Calculated properties

1. reaction Al(iPr-amd)Cl* → Al(iPr-amd)* + Cl* on Al-terminated NiAl(100), iPr-amd: N,N'-diisopropylacetamidinate: rev-vdW-DF2 (remark: this method missed its lab check) activation energy from the adsorbed reactant 0.71 eV
2. BN [F-43m], Mg on B's site next to O on N's site, in its lowest form at each charge: DD-r2SCAN (remark: not checked against measurements) relaxation volume in charge state 0 9.3 Å^3, slope of the defect formation energy versus biaxial strain in the (001) plane (tensile positive) for charge state 0 -375 meV/%, rate of change of the formation energy with uniaxial-stress tensile strain along [110], q = 0, lowest value over orientations -193 meV/%, maximum ∂E_form/∂ε over orientations, uniaxial tension along [110] with lateral relaxation, charge state 0 -185 meV/%
3. a-In–Ga–Zn–O with cation ratio In:Ga:Zn = 1:2:1, Ga atom (with a share of the trapped electrons; neighbours O at 1.85, 1.95 and 1.95 Å; nearest metal Ga at 2.46 Å; 6.24 Å from the defect) at interstitial H (charge -1; as a hydroxyl; nearest metals In at 2.7 Å, In at 2.9 Å, Ga at 3.1 Å, Ga at 3.2 Å and In at 3.2 Å): HSE06 on r2SCAN geometries (remark: such values missed their lab check; a learned potential made the glass; metals trap two of the electrons, and in HSE06 such forms are almost never as stable as charge +1; includes a lasting rearrangement of the glass) gallium-71 quadrupolar coupling C_Q -26.0 MHz, EFG tensor asymmetry 0.78
4. (001)-oriented tetragonal PbTiO3 film (P4mm) sandwiched between shorted oxygen-terminated IrO2(110) electrodes, 11 cation planes thick, ending in PbO, rutile IrO2 strained to fit the film, single domain, planes counted from the interface that the polarization points away from: r2SCAN+rVV10 (remark: not checked against measurements; an electrode reconstructed; an interface reacted) out-of-plane polar cation–anion displacement in cation layer 1 1.01 Å, out-of-plane polar cation–anion displacement in cation layer 2 0.39 Å, out-of-plane polar cation–anion displacement in cation layer 3 0.42 Å, out-of-plane polar cation–anion displacement in cation layer 4 0.32 Å, out-of-plane polar cation–anion displacement in cation layer 5 0.42 Å, out-of-plane polar cation–anion displacement in cation layer 6 0.32 Å
5. cubic ordered InAs0.25P0.75 [P-43m], interstitial palladium (Pd_i), chemically ordered alloy: r2SCAN+rVV10 with HSE06 band edges (remark: a lower state may be missing; unreliable, as a larger cell changes the relaxation energy greatly) lattice relaxation energy for electron capture by the +1 charge state 0.15 eV, mean energy of the phonons coupled to electron capture by a center of charge +1 26 meV
6. amorphous HfO2 with 6.7 OH per nm², then modified (added HF: 0.8 per nm²), recoil ejection of F from the surface, PKA: F with 1 F–Hf bond to the surface, depth from topmost atom: 0.48 Å, E_PKA = 8.904 eV, direction: outward normal, cell: 1.19 nm², temperature: 0 K, one trajectory: r2SCAN molecular dynamics (remark: the fragment may still share charge with the slab where its flight was stopped; a learned potential made the glass) magnetization integrated over the atomic spheres of the F at 48.78 fs 0.00 μ_B, magnetization integrated over the atomic spheres of the F at 57.78 fs 0.22 μ_B
7. the aqueous cleavage of the W-O bond of WO2(OH)-OWO2OH (a cluster model of WO3) by HF, no further explicit waters, etchant at 1 mol/L, a path on which the metal first binds the new group: ωB97M-V/SMD//B3LYP-D4 (remark: this method missed its lab check; includes the metal's uptake of water; the metal may hold too few waters; forms with a further bridge, which can be much lower, were left out) ΔG of the reactant complex vs. separated reactants (25 °C) 9.2 kJ/mol, Gibbs free energy difference ΔG at 25 °C of transition state 1 (W-F formation accompanied by H transfer) with respect to the sum of the isolated reactants 21.9 kJ/mol, Gibbs free energy of the intermediate (bond intact, new non-water ligand on the metal) relative to the separated reactants at 25 °C -33.7 kJ/mol, free energy of the second transition state (W–O bond breaking) relative to the isolated reactants at 25 °C 9.1 kJ/mol, Gibbs free energy of the product complex relative to the separated reactants at 25 °C 6.0 kJ/mol
8. 4-atom niobium cluster on the (0001) surface of titanium, minimum-energy surface-parallel geometry: GGA-PBEsol (remark: the program warned about an electronic state; the slab's magnetism may be an artefact) minimum Nb–Nb distance within the cluster 2.54 Å, min. distance to a surface titanium atom 2.44 Å, total Hirshfeld spin moment of the cluster 0.0 μ_B, cluster–support adhesion energy, E_adh (gas-phase cluster fixed in the adsorbed geometry as reference, positive for binding) 13.97 eV
9. gaseous BiH, name: bismuth monohydride: G0W0@ωB97X-D3(BJ)//ωB97X-D3(BJ) (remark: not checked against measurements) EB of occupied level 1 (numbered from the HOMO, degenerate levels grouped) 8.5 eV, EB of occupied level 2 (numbered from the HOMO, degenerate levels grouped) 10.7 eV, EB of occupied level 3 (numbered from the HOMO, degenerate levels grouped) 11.2 eV, EB of occupied level 4 (numbered from the HOMO, degenerate levels grouped) 17.5 eV, EB of occupied level 5 (numbered from the HOMO, degenerate levels grouped) 19.4 eV
10. cubic CuI [F-43m], fully relaxed (111)[11-2] shear deformation: r²SCAN strain normal to the shear plane at 1.4% shear strain 0.0 %, strain normal to the shear plane at 3.5% shear strain 0.0 %, strain normal to the shear plane at 7% shear strain 0.0 %, strain normal to the shear plane at 10.5% shear strain -0.1 %, strain normal to the shear plane at 14% shear strain -0.2 %, strain normal to the shear plane at 17.5% shear strain -0.4 %
11. perovskite (BaTiO3)_8 containing 4 Ba-site Nd and 4 Ti-site Al, monoclinic Cc, single special quasirandom structure at zero stress, pseudocubic axes a ≤ b ≤ c: r2SCAN+rVV10 (remark: not checked against measurements; includes local shifts around the defects) polar displacement parallel to a averaged over titanium sites 0.001 Å, site-averaged Ti polar displacement δb 0.001 Å, average Ti polar off-centering along c 0.005 Å, ionic dipole moment per unit volume from formal charges 0.9 μC cm⁻²
12. the aqueous cleavage of the Si-C bond of SiF3-CH3 (a cluster model of a low-k organosilicate) by H3PO4, 3 further explicit waters, etchant at 1 mol/L, associative path: r2SCAN-D4/SMD//B3LYP-D4 (remark: this method missed its lab check) G_rel of the intermediate (adduct, 25 °C, separated reactants as reference) 29.9 kJ/mol
13. bare α-Al2O3(1-102), surface Al atom (bonded to 5 O, and to S of the adsorbate; level with the adsorbate-free surface's top heavy atom) beside reacted EtSH (split into C2H5S (on Al) and H (on O)), coverage 0.82 per nm²: r2SCAN on r2SCAN+rVV10 geometries (remark: other products may be lower) Bader atomic charge q(Al) in the electronic ground state 2.47 e, Bader charge on Al in the core-hole state, including the charge of the hole 2.74 e
14. a-In–Ga–Zn–O with cation ratio In:Ga:Zn = 1:3:6, Zn atom (bonded to 3 O; to 4 O without the defect; 1.78 Å from the defect) at an O vacancy (charge 0; the missing O was bonded to 1 Ga and 3 Zn; nearest metals Ga at 1.6 Å, Zn at 1.7 Å, Zn at 1.8 Å, Zn at 2.7 Å and Zn at 3.0 Å): HSE06 on r2SCAN geometries (remark: such values missed their lab check; a learned potential made the glass) ⁶⁷Zn C_Q -21.2 MHz
15. gaseous MnCp(CO)(NCMe), name: (acetonitrile)(carbonyl)(cyclopentadienyl)manganese: ωB97M-V//ωB97X-D3(BJ) (remark: a ground state's spin is unsure) Mn 3d weight in the hole orbital created by vertical ionization 71 %, C 2p weight in the hole orbital created by vertical ionization 17 %, O 2p weight in the hole orbital created by vertical ionization 10 %, r_rms of the orbital vacated on vertical ionisation 1.4 Å
16. single Si vacancy at the Si-terminated C11b-MoSi2(112) surface, surface reconstructed within the as-cleaved cell, lowest-energy structure found: RPBE + transition-state theory with r2SCAN vibrations (remark: the same calculation in r2SCAN missed its lab check on pure metals' adatoms; may depend on the cell's size; this form of the face wouldn't be stable in equilibrium) log10 D_defect (cm²/s) at 300 °C, ⊥ [11-1] -4.3
17. the gas-phase ligand exchange Sc(N(CH3)2)3 + BH3 → ScH(N(CH3)2)2 + BH2N(CH3)2: ωB97M-V//ωB97X-D3(BJ) (remark: not checked against measurements) ΔH_rxn at 298 K -72.5 kJ/mol, Gibbs free energy of reaction at 100 °C and 1 bar -78.1 kJ/mol, Gibbs free energy of reaction at 200 °C and 1 bar -80.4 kJ/mol, Gibbs free energy of reaction at 300 °C and 1 bar -82.9 kJ/mol, Gibbs free energy of reaction at 400 °C and 1 bar -85.4 kJ/mol
18. amorphous gallium-zinc oxide (2:1 Ga:Zn), O atom (bonded to 3 Ga at 1.82 to 2.00 Å), melt-quench model no. 8, without defects: r2SCAN with semicore states (remark: such values missed their lab check; a learned potential made the glass; the sign means little, as η is near 1) NQCC C_Q for ¹⁷O 4.74 MHz
19. substitutional Al on the Ru site at the RuAl(110)/Ti(0001) coincidence interface, antisite density one per 1.26 nm², 10:18 coincidence cell, 5.3° rotation, Ti strained by -2.2% and -4.2%: r²SCAN (remark: not checked against measurements; an idealized interface, with no sites tried inside the Ti; a lower structure may exist; a lower, rearranged form isn't counted) minimum segregation energy over all sites, relative to a substitutional site in bulk RuAl (negative if bound) 0.24 eV
20. wurtzite BeO, substitutional lead on the beryllium site (Pb_Be), at the chemical-potential limit giving the lowest formation energy, Δμ(Pb) = 0 eV, Δμ(Be) = -3.46 eV (elemental references): r2SCAN with HSE06 band edges (remark: not converged with the cell's size; an unsure finite-size correction; not checked against measurements) defect formation energy at the valence band maximum (q = +2) 0.22 eV, defect formation energy at the valence band maximum (q = -3) 32.25 eV, defect formation energy at the valence band maximum (q = -4) 41.09 eV
21. amorphous LaAlO3, one He atom: r2SCAN+rVV10 (remark: not checked against measurements; a learned potential made the glass; in some cells a lower site may be missing) E(host + gas) − E(host) − E(free gas) at the most stable site (median of 5 cells) 0.17 eV, ΔE_sol with ZPE (most stable site, relative to the free gas, < 0 if bound, median of 5 cells) 0.22 eV
22. surface reaction CH2C(CH)O_ads → CHC(CH)O_ads + H_ads on RuAl(110), Al/Ru termination: harmonic transition-state theory on rev-vdW-DF2 (remark: this method missed its lab check on barriers) log10 k_fwd (s⁻¹) at 200 °C 3.1, log10 k_fwd (s⁻¹) at 300 °C 4.8, log10 k_fwd (s⁻¹) at 400 °C 6.0, log10 of the site-normalized backward rate constant in s⁻¹ at unit coverages, 300 °C 6.1
23. clean (0001) surface of ruthenium, band of the umbrella of CH3 bonded to C (2 modes per cell) at the reacting site before the step ZnEt* → Zn* + Et* (earlier: ZnEt2 dissociates at its bond to Et), 1.0 nm² per periodic cell: GGA-PBEsol (remark: not checked against measurements) IR band intensity per simulation cell (electric field along the surface normal) 2.8 km/mol
24. zero-bias MIM junction of FE Hf0.5Zr0.5O2(001) (Pca2_1) with W(110) on both sides, 8 cation planes thick, ordered alloy, bcc W strained to fit the film, abrupt single-domain model, polarization counted from cubic fluorite, with Ti in place of all the outermost cations at its top interface, at the bottom electrode: RPBE on r2SCAN+rVV10 geometries (remark: the same calculation in r2SCAN+rVV10 missed its lab check; includes any change in the interface's bonding) change in electron Schottky barrier height on polarization reversal (P away from minus toward the electrode) -0.46 eV
25. an adatom of In on free-standing monolayer GaS: HSE (remark: not checked against measurements) neutral defect formation energy relative to bulk In 1.79 eV
26. (Be, Zr)-codoped w-AlN with Be on 8.33% and Zr on 8.33% of cation sites, stress-free, single Al40Be4Zr4N48 special quasirandom structure, lowest-barrier path found without constraints for polarization reversal in 48 formula units: HSE06 on r2SCAN+rVV10 geometries (remark: not checked against measurements) ferroelectric switching barrier 71.7 meV per formula unit
27. LaF3(0001), reaction La(NH2)2* + F* + NH3(g) → La(NH2)3* + HF(g) at a top La atom (originally bonded to 9 F), 1.33 nm² cell: HSE06-D3(BJ)//r2SCAN+rVV10 (remark: not checked against measurements; a state may be metastable) ligand-uptake reaction energy 1.70 eV
28. Si(100)-(2×1) with one NH2 and one H coadsorbed on each dimer in a non-alternating arrangement along the row, S atom (in F4S, which has no bond to the surface; bonded to 4 F) of reacted SF6 (split into F4S (with no bond to the surface) and 2 × F (on Si)), adsorption density 0.85 nm⁻²: r2SCAN+rVV10 (remark: other products may be lower) S-F bond length (min) 1.57 Å, max. S-F bond distance 1.70 Å, height above the topmost non-hydrogen atom of the adsorbate-free surface 1.9 Å
29. hafnon (HfSiO4), complex formed by antisite silicon on the hafnium sublattice and substitutional titanium on the hafnium site (Si_Hf–Ti_Hf), charge +1, spin 1/2, about C1 symmetry, nucleus: Ti with 7 O at 1.88 to 2.17 Å, part of the defect, 5.41 Å from the atom with the most spin: r2SCAN on HSE06 geometries N↑ − N↓ in the atom's Voronoi cell -0.001 electrons
30. amorphous In-Zn oxide (In:Zn = 1:5), O atom (bonded to 1 In and 3 Zn; 2.59 Å from the defect) at interstitial H (charge -1; as H on metal; nearest metals Zn at 1.7 Å, Zn at 1.7 Å, Zn at 2.6 Å, In at 2.6 Å and In at 3.3 Å): r²SCAN (remark: such values missed their lab check; a learned potential made the glass; usually not the lowest form at this charge) NQCC C_Q for ¹⁷O -2.75 MHz, EFG tensor asymmetry 0.81
31. C [Fd-3m], vacancy of C next to a vacancy of C, net spin 1 μB at charge +1 and 2 μB at charge 0: r²SCAN (remark: the spin is unsure; such energies were too low in their lab check) Eem for electron capture at q = +1 (vertical, if radiative) 3.59 eV, vertical absorption energy for exciting an electron from the defect at charge 0 to the conduction band 3.82 eV, vertical emission energy for radiative capture of a hole by the defect in charge state 0 0.54 eV, vertical photoionisation energy for hole release from charge state +1 0.77 eV
32. (Na, Sc)-codoped w-ZnO with Na on 8.33% and Sc on 8.33% of cation sites, cell and ions relaxed to zero stress, single Zn40Na4Sc4O48 SQS cell: HSE (remark: not checked against measurements) longitudinal acoustic velocity along c (open circuit) 5.99 km s⁻¹